DFT results

Crystal; Space group; System; Method; Result
Mg3HgTe4; P-43m; Al_i defect; the study of a defect (r2SCAN+rVV10, against HSE06's band edges, with one trapped carrier's self-interaction removed); "defect formation energy (DFE) with EF at the center of the band gap, under defect-favoring growth conditions 1.79 eV; formation energy of the interstitial with the Fermi level at midgap, referenced to the pure element 0.84 eV"
BeZnSi2As4; I-4; Cu_Be defect; the study of a defect (r2SCAN, against HSE06's band edges); "defect formation energy (DFE) with EF at the center of the band gap, under defect-favoring growth conditions -0.03 eV; defect formation energy at mid-gap on the lowest-energy site under the most favorable growth conditions -0.03 eV"
Bi2O2Te; I4/mmm; P_O defect; the study of a defect (r2SCAN, against HSE06's band edges); defect formation energy (DFE) with EF at the center of the band gap, under defect-favoring growth conditions 6.75 eV
Ca3GeO; Pnma; Sc on Ca's site; the study of a defect (r2SCAN, against HSE06's band edges); "defect formation energy (DFE) with EF at the center of the band gap, under defect-favoring growth conditions 0.55 eV; defect formation energy at mid-gap on the lowest-energy site under the most favorable growth conditions 0.51 eV"
GeF2; P212121; interstitial H; the study of a defect (r2SCAN+rVV10, against HSE06's band edges); defect formation energy (DFE) with EF at the center of the band gap, under defect-favoring growth conditions 1.79 eV
ilmenite-type MgSnO3; -; Ag_Mg defect; the study of a defect (r2SCAN, against HSE06's band edges); defect formation energy (DFE) with EF at the center of the band gap, under defect-favoring growth conditions 2.03 eV
Ba4In2Te2Se5; P4/mbm; K_Ba defect; the study of a defect (r2SCAN+rVV10, against HSE06's band edges, with one trapped carrier's self-interaction removed); defect formation energy (DFE) with EF at the center of the band gap, under defect-favoring growth conditions -0.05 eV
Ga4TiO8; C2/m; Ag_i defect; the study of a defect (r2SCAN, against HSE06's band edges); "defect formation energy (DFE) with EF at the center of the band gap, under defect-favoring growth conditions 0.35 eV; formation energy of the interstitial with the Fermi level at midgap, referenced to the pure element 0.35 eV"
Ba2Si3O8; P2_1; Li_i defect; the study of a defect (r2SCAN, against HSE06's band edges); "defect formation energy (DFE) with EF at the center of the band gap, under defect-favoring growth conditions -0.17 eV; formation energy of the interstitial with the Fermi level at midgap, referenced to the pure element -1.48 eV"
InAsS4; I-4; Br_S defect; the study of a defect (r2SCAN+rVV10, against HSE06's band edges); defect formation energy (DFE) with EF at the center of the band gap, under defect-favoring growth conditions 1.33 eV
Ba3SiS5; Pnma; Co_Si defect; the study of a defect (r2SCAN+rVV10, against HSE06's band edges); defect formation energy (DFE) with EF at the center of the band gap, under defect-favoring growth conditions -0.49 eV
alpha-Al2O3; R-3c; Cu_Al defect; the study of a defect (r2SCAN, against HSE06's band edges); defect formation energy (DFE) with EF at the center of the band gap, under defect-favoring growth conditions 0.25 eV
inverse perovskite Sr3SbN; -; Ag_i defect; the study of a defect (r2SCAN, against HSE06's band edges); "defect formation energy (DFE) with EF at the center of the band gap, under defect-favoring growth conditions 1.88 eV; interstitial incorporation energy of silver from its elemental phase, with the Fermi level at the centre of the band gap 1.86 eV"
α-Bi2Mo3O12; -; N_i defect; the study of a defect (r2SCAN, against HSE06's band edges); "defect formation energy (DFE) with EF at the center of the band gap, under defect-favoring growth conditions 3.96 eV; formation energy of the interstitial with the Fermi level at midgap, referenced to the pure element 2.93 eV"
Hg2Ge2AsP3; C2; interstitial In; the study of a defect (r2SCAN, against HSE06's band edges); "defect formation energy (DFE) with EF at the center of the band gap, under defect-favoring growth conditions 3.02 eV; formation energy of the interstitial with the Fermi level at midgap, referenced to the pure element 2.28 eV"
SiO2; Ibam; N_O defect; the study of a defect (r2SCAN, against HSE06's band edges); defect formation energy (DFE) with EF at the center of the band gap, under defect-favoring growth conditions 2.33 eV
As2Te2Se; R-3m; Fe_i defect; the study of a defect (r2SCAN+rVV10, against HSE06's band edges); "defect formation energy (DFE) with EF at the center of the band gap, under defect-favoring growth conditions 1.60 eV; formation energy of the interstitial with the Fermi level at midgap, referenced to the pure element 0.99 eV"
Zn4Ta2O9; P-3c1; vanadium at the zinc position; the study of a defect (r2SCAN, against HSE06's band edges); defect formation energy (DFE) with EF at the center of the band gap, under defect-favoring growth conditions -0.48 eV
InS; I4/mmm; As_i defect; the study of a defect (r2SCAN, against HSE06's band edges); "defect formation energy (DFE) with EF at the center of the band gap, under defect-favoring growth conditions 2.83 eV; formation energy of the interstitial with the Fermi level at midgap, referenced to the pure element 2.18 eV"
Al2GeTe; I-42d; V_Te defect; the study of a defect (r2SCAN, against HSE06's band edges); defect formation energy (DFE) with EF at the center of the band gap, under defect-favoring growth conditions 2.85 eV
HgZn2Se3; Cc; Bi_Se defect; the study of a defect (r2SCAN+rVV10, against HSE06's band edges); "defect formation energy (DFE) with EF at the center of the band gap, under defect-favoring growth conditions 2.50 eV; defect formation energy at mid-gap on the lowest-energy site under the most favorable growth conditions 2.50 eV"
BeP2; C2/c; vanadium at the phosphorus position; the study of a defect (r2SCAN, against HSE06's band edges); defect formation energy (DFE) with EF at the center of the band gap, under defect-favoring growth conditions 3.72 eV
Be2SnGeP4; I-4; Fe_Ge defect; the study of a defect (r2SCAN, against HSE06's band edges); "defect formation energy (DFE) with EF at the center of the band gap, under defect-favoring growth conditions 1.45 eV; defect formation energy at mid-gap on the lowest-energy site under the most favorable growth conditions 1.45 eV"
RaErAuTe3; Cmcm; interstitial H; the study of a defect (r2SCAN+rVV10, against HSE06's band edges); "defect formation energy (DFE) with EF at the center of the band gap, under defect-favoring growth conditions 1.78 eV; formation energy of H_i⁺ at the VBM 1.34 eV"